| Crystal | Symmetry | Case | Functional | Remark | net spin moment [μ_B/atom] |
|---|---|---|---|---|---|
| Ti3CrC4 | Cmmm, #65 | - | HSE06 | - | 0.2 |
| SrPr2Sc2O7 | I4/mmm | - | PBEsol | - | 0.3 |
| Mn2Ti2CSi2 | I4/mmm, #139 | fixed Mn2Zr2CSi2 cell | PBEsol | - | 0.3 |
| FeCo2Ni2 | R3m, #160 | +1.5% (0001) biaxial strain | HSEsol | doubtful: the cells may be in different spin or electronic states, so their differences needn't come from the stated change | 1.7 |
| RuAl4Ni5 | P3m1, #156 | - | HISS | - | 0.4 |
| FeCo2B | Pnma, #62 | - | BEEF-vdW | - | 1.2 |
| RuNi3Cu4 | Cmm2, #35 | strained +2.25% in shear between [010] and [100] | PBEsol | - | 0.1 |
| Sr2Ni3O5 | Cmmm, #65 | - | PBEsol | - | 0.1 |